Calculated properties

* Ba2HgB2O6 in R-3m, No. 166: PBEsol average electron effective mass 0.38 m_0
* MgTi4O8 in R-3m, No. 166, -0.8% biaxial strain in the (0001) plane: MACE-MPA-0 (machine-learned potential) mean atomic volume 11.5 Å³ per atom